Crystal, Symmetry, System, Functional, Remark, Result
ordered In₀.₅Ga₀.₅S, P6₃mc, "2D sheet, N = 3 layers", r²SCAN+D4, -, mean electron effective mass 0.22 m_e
Si₄GeC₃, P4̄3m, -, PBEsol, -, volume 12.8 Å³/atom
Mg₂ZnCd₅O₈, Cm, -, r²SCAN, -, hole mass (harmonic mean over directions) 0.677 m_e; energy of mixing from MgZn3O4 and MgCd3O4 in the Cmc21 structure 6.929 meV/atom
rutile vanadium dioxide, -, "(100)-oriented surface, 4.6 Å thick", PBE, -, mean distance to the nearest neighbour 1.803 Å; distance between the film's outermost nuclei 4.199 Å; shortest distance between two atoms 1.799 Å
CaHfO₂F₂, R3m, "neutral point defect Hfᵢ, 24-atom supercell, referenced to the pure elements", PBE, doubtful: it includes the strain energy of another functional's geometry, formation energy 6.52 eV
AuGa, Pnma, "(001)-oriented surface, 6.5 Å thick", optB88-vdW, -, density of states within about 0.2 eV of the Fermi level 0.351 states/eV per atom
PtCrSb2, P-3m1, -, MACE-MPA-0 (machine-learned potential), -, shear modulus (Hill average) 34.01 GPa; Young's modulus (Hill average) 90.25 GPa; elastic constant C11 126.0 GPa; elastic constant C12 74.23 GPa; elastic constant C13 54.83 GPa; elastic constant C33 163.0 GPa
LiAu2, P-3m1, "neutral Li interstitial, under +1.2% of biaxial strain in the (0001) plane ({111} on the underlying cubic axes), 27-atom cell, Li-rich", PBEsol, doubtful, formation energy 1.07 eV
GeSi5, I-4m2, "neutral Si vacancy (site 1 of 3), 30-atom cell, Ge-rich", MS2, doubtful: it includes the strain energy of another functional's geometry, formation energy 4.65 eV
Mg₃STe₂, P3m1, "(112̄0)-oriented surface, 6.5 Å thick", PBEsol, -, calculated smallest direct gap 2.356 eV
Ga2AlAs3, P3m1, -, PBEsol, -, lattice constant a 4.023 Å; lattice constant c 19.69 Å
MoNbS₂Se₂, P6̄m2, "point defect Bi_Se, substituted fraction x = 1/8", PET-OMat-S (machine-learned potential), doubtful: it includes the strain energy of another functional's geometry, substitution energy 1.42 eV
WMoS₃Se, P3m1, "point defect Nb_W (site 1 of 2), substituted fraction x = 1/6", PW91, doubtful: it includes the strain energy of another functional's geometry, substitution energy -0.72 eV
CoB, Pnma, "(100) surface, 10.2 Å film", vdW-DF-cx, -, work function 4.18 eV
Mg₂CdCl₆, P3̄1m, -, SevenNet-0+D3(BJ) (machine-learned potential), -, volume 23.6 Å³/atom
MgZn4O5, C2/m, "(100) surface, 8.7 Å film", r²SCAN+D4, -, surface energy 2.48 J/m2
ScGe2SbSe5, -, "Cd substituting for Sb in a sheet, 1 in 4", r²SCAN, doubtful, work function 6.59 eV
TaWSSe₃, P3m1, "neutral point defect Cuᵢ, supercell size: 24 atoms", PBE, -, density of states within about 0.4 eV of the Fermi level 0.275 states/eV per atom
CoNiGeSi, P2₁, -, SevenNet-l3i5 (machine-learned potential), -, volume 12.0 Å³/atom
ScIn₂GaO₆, R3, "neutral point defect V_Sc, supercell size: 40 atoms", HSE06, -, calculated widest gap near the Fermi level 1.534 eV; calculated gap between filled and empty levels 1.302 eV; net spin moment of the cell 3 μB; largest spin moment on one atom 0.629 μB
ReSTe, F4̄3m, "(001)-oriented surface, 10.2 Å thick", PBE, -, calculated band gap 0.00 eV
MoSeTe, P6₃mc, "2D sheet, N = 2 layers", LDA, -, calculated smallest direct gap 0.738 eV
ordered WGe₀.₂₅Si₁.₇₅, Amm2, "neutral point defect V_Si (site 1 of 5), 24-atom supercell, referenced to the pure elements", PET-MAD-S 1.6 (machine-learned potential), -, formation energy 1.72 eV
MgAg2Al, Fm-3m, -, PET-MAD-S 1.6 (machine-learned potential), -, volume 16.9 Å³/atom